RPBE gives carborundum in No. 216 (isotropic in-plane tensile strain, (100) orientation, out-of-plane lattice spacing optimized) (remark: not checked against measurements) a theoretical biaxial strength at the first true-stress peak of 48.7 GPa and a biaxial ε_eng at σ_peak of 28 %.